{"formula": "RbMnZrF₇", "sg": "Cmcm, orthorhombic", "xc": "r2SCAN+U and HSE06", "remark": "has imaginary modes", "ε(0)": 8.3}
{"formula": "AgMg₂AlTe₄", "sg": "I-42m, tetragonal", "xc": "r2SCAN+rVV10 and r2SCAN", "maximum longitudinal piezoelectric modulus e [C/m2]": 0.14, "maximum longitudinal piezoelectric strain coefficient [pC/N]": 3.5, "maximum shear piezoelectric coefficient d [pC/N]": 7.2, "absolute hydrostatic piezoelectric constant d_h [pC/N]": 0.0, "maximum longitudinal piezoelectric voltage coefficient g_33* [mV m/N]": 48.4, "square of the maximum thickness-mode electromechanical coupling factor [%]": 0.4}